According to HSE06+D3(BJ), CaAsS<sub>3</sub> (R-3) (at the lattice parameters of CaPS<sub>3</sub>) has a calculated E<sub>g</sub> of 2.99 eV. At the HSE06 level, delta′-NbN (P63/mmc) shows a calculated E<sub>g</sub> of 0.00 eV. Experiment gives NbN (δ, cubic, Fm-3m) a band gap of 0 eV (a metal, no gap). According to LAK, SbB3P3As (Cm) (on the lattice of AlB3P3As) has a calculated E<sub>g</sub> of 0.00 eV. At the r²SCAN level, LaAlF6 (Fm-3m) (-1% uniaxial strain along [110]) shows a calculated E<sub>g</sub> of 7.25 eV. At the rVV10 level, C<sub>2</sub>H<sub>3</sub>N<sub>5</sub>O<sub>2</sub> (P2<sub>1</sub>2<sub>1</sub>2<sub>1</sub>) shows a calculated E<sub>g</sub> of 3.44 eV. According to HISS, ZrCrSb (Pnma) has a calculated E<sub>g</sub> of 0.00 eV. According to r2SCAN-L, TiMoCo<sub>3</sub>Pt<sub>3</sub> (P-4m2) has a calculated E<sub>g</sub> of 0.00 eV. According to HSE06, K2CdGe (Cmcm) (on the lattice of K2CdSn) has a calculated E<sub>g</sub> of 0.31 eV. At the r²SCAN level, AuAg<sub>5</sub>Sn<sub>6</sub> (P-3m1) shows a calculated E<sub>g</sub> of 0.00 eV. At the evGW@r2SCAN level, CoRh3Sb4S4 (R3) (on the lattice of CoRh3As4S4) shows a calculated E<sub>g</sub> of 1.22 eV. At the AM05 level, CoNiB<sub>2</sub> (Pmc2<sub>1</sub>) shows a calculated E<sub>g</sub> of 0.00 eV. According to GGA-PBEsol, Cs<sub>3</sub>KAg<sub>2</sub>As<sub>2</sub> (Pm) (at the lattice parameters of Cs<sub>3</sub>KAg<sub>2</sub>P<sub>2</sub>) has a calculated E<sub>g</sub> of 0.95 eV. At the rev-vdW-DF2 level, VSeS (Pm) (ferromagnetic (001) sheets with alternating magnetization) shows a calculated E<sub>g</sub> of 0.00 eV. According to HSE06+D3(BJ), C<sub>18</sub>H<sub>12</sub>N<sub>2</sub>S<sub>2</sub> (P-1) has a calculated E<sub>g</sub> of 0.99 eV. At the r²SCAN level, In<sub>4</sub>B<sub>3</sub>N<sub>6</sub>P (R3m) shows a calculated E<sub>g</sub> of 0.00 eV. At the r²SCAN level, WC (P4/nmm) shows a calculated E<sub>g</sub> of 0.00 eV. When WC (P-6m2) is measured, the band gap is 0 eV (a metal, no gap).